Calculated properties

r²SCAN run on Ca6Cu23 in Fm-3m, #225 finished: net magnetization = 0.00 μB per atom
r²SCAN run on Tl2Ba2HfNb2O10 in Cmcm, #63 finished: net magnetization = 0.00 μB per atom